{"formula": "double perovskite Sr2AlTaO6", "sg": "Fm-3m", "xc": "r2SCAN", "volumetric mass density [g cm⁻³]": 6.74, "energy relative to competing phases [meV atom⁻¹]": -55, "atomisation energy per atom [eV per atom]": 6.59}
{"formula": "Sr2BiScO6", "sg": "P21/c, monoclinic", "xc": "r2SCAN", "volumetric mass density [g cm⁻³]": 6.31, "energy relative to competing phases [meV atom⁻¹]": -57, "atomisation energy per atom [eV per atom]": 5.37}
{"formula": "Li2SrZn2Si2", "sg": "R-3m", "xc": "r2SCAN", "volumetric mass density [g cm⁻³]": 3.63, "energy relative to competing phases [meV atom⁻¹]": -13, "atomisation energy per atom [eV per atom]": 2.88, "DOS at EF [per eV per atom]": 0.21}
{"formula": "AcIr2In2", "sg": "I4/mmm, tetragonal", "xc": "r²SCAN+rVV10", "volumetric mass density [g cm⁻³]": 12.37, "energy relative to competing phases [meV atom⁻¹]": -24, "atomisation energy per atom [eV per atom]": 5.41, "DOS at EF [per eV per atom]": 0.71}
{"formula": "Th5As4Te", "sg": "C2/m, monoclinic", "xc": "r²SCAN+rVV10", "volumetric mass density [g cm⁻³]": 9.51, "energy relative to competing phases [meV atom⁻¹]": 10, "atomisation energy per atom [eV per atom]": 6.18, "DOS at EF [per eV per atom]": 0.64}
{"formula": "SrYAgS3", "sg": "C2/m, monoclinic", "xc": "r²SCAN+rVV10", "volumetric mass density [g cm⁻³]": 4.59, "energy relative to competing phases [meV atom⁻¹]": 2, "atomisation energy per atom [eV per atom]": 5.01}
{"formula": "AlS", "sg": "P63/mmc", "xc": "r²SCAN+rVV10", "volumetric mass density [g cm⁻³]": 2.25, "energy relative to competing phases [meV atom⁻¹]": 41, "atomisation energy per atom [eV per atom]": 4.42}
{"formula": "Pb3S2Cl2", "sg": "C2/m", "xc": "optB86b-vdW", "volumetric mass density [g cm⁻³]": 5.67, "energy relative to competing phases [meV atom⁻¹]": 91}
{"formula": "PdTlPb", "sg": "Fmmm, orthorhombic", "xc": "r2SCAN", "volumetric mass density [g cm⁻³]": 12.39, "energy relative to competing phases [meV atom⁻¹]": 5, "atomisation energy per atom [eV per atom]": 3.18, "DOS at EF [per eV per atom]": 0.38}
{"formula": "KAu5", "sg": "P6/mmm", "xc": "r2SCAN", "volumetric mass density [g cm⁻³]": 13.25, "energy relative to competing phases [meV atom⁻¹]": -43, "atomisation energy per atom [eV per atom]": 3.24, "DOS at EF [per eV per atom]": 0.22}
{"formula": "GdZnSi", "sg": "P-6m2, hexagonal", "xc": "r2SCAN", "volumetric mass density [g cm⁻³]": 6.92, "energy relative to competing phases [meV atom⁻¹]": 6, "atomisation energy per atom [eV per atom]": 4.07, "DOS at EF [per eV per atom]": 0.40}
{"formula": "La3B2N4", "sg": "Immm, orthorhombic", "xc": "r2SCAN", "volumetric mass density [g cm⁻³]": 6.40, "energy relative to competing phases [meV atom⁻¹]": -17, "atomisation energy per atom [eV per atom]": 6.33, "DOS at EF [per eV per atom]": 0.12, "experiment": "density = 6.42 g/cm³ (orthorhombic, calculated from X-ray cell, X-ray diffraction)"}